Simulation summary

rhombohedral Cu2MgSn3S8 (R-3m) (no spin) was studied in r²SCAN, where its calculated direct band gap equals 0.80 eV. Experimentally, Cu2MgSn3S8 (cubic, Fd-3m) has a band gap of 1.65 eV (powder).
Within r²SCAN, Cu16MgFe7Sn8Se32 (I-42m) is found to have a maximum local magnetic moment of 3.29 μB, a saturation magnetization of 0.00 T and an energy of the lowest non-ferromagnetic order relative to the ferromagnetic state of -20 meV per magnetic atom.